## Ga₂O₃ in the amorphous state, Ga atom (with a share of the trapped electrons; neighbours O at 1.83, 1.87 and 1.97 Å; nearest metal Ga at 2.52 Å; 1.8 Å from the defect) at an O vacancy (charge 0; the missing O was bonded to 3 Ga; nearest metals Ga at 1.4 Å, Ga at 1.8 Å, Ga at 2.2 Å, Ga at 2.8 Å and Ga at 3.0 Å)
r2SCAN results
remark: a learned potential made the glass
additional s electron count in the atom's sphere compared with its defect-free value: 0.09

## amorphous indium-gallium oxide (1:2 In:Ga), Ga atom (with a share of the trapped electrons; neighbours O at 1.92, 1.94 and 1.95 Å; nearest metal Ga at 2.68 Å; 1.64 Å from the defect) at an O vacancy (charge 0; the missing O was bonded to 3 Ga; nearest metals Ga at 1.5 Å, Ga at 1.6 Å, Ga at 2.6 Å, In at 3.1 Å and Ga at 3.4 Å)
r2SCAN results
remark: a learned potential made the glass
additional s electron count in the atom's sphere compared with its defect-free value: 0.12

## amorphous 1:4:1 indium-gallium-zinc oxide, Ga atom (with a share of the trapped electrons; neighbours O at 1.91, 1.98 and 2.02 Å; nearest metal Ga at 2.65 Å; 1.55 Å from the defect) at an O vacancy holding one H (charge -1; as H on metal; the missing O was bonded to 2 Ga and 1 Zn; nearest metals Ga at 1.5 Å, Ga at 1.5 Å, Zn at 2.1 Å, Zn at 3.5 Å and Zn at 3.6 Å)
r2SCAN results
remark: a learned potential made the glass; metals trap two of the electrons, and in HSE06 such forms are almost never as stable as charge +1
additional s electron count in the atom's sphere compared with its defect-free value: 0.16